crystal	system	method	Ta-O Wiberg bond order (bond to the leaving group)	intrinsic atomic orbital charge on the central Ta [e]	intrinsic atomic orbital charge on the leaving O [e]	Ta-F Wiberg bond order (forming bond)
first TS in the Ta-O bond-breaking reaction of HF₂⁻(aq) with the Ta₂O₅ model cluster TaO(OH)₂-OTaO(OH)₂	4 further explicit waters, etchant at 1 mol/L, a path on which the metal first binds the new group; at this point: Ta-F forms	ωB97M-V/SMD//B3LYP-D4	0.74	1.94	-0.81	0.03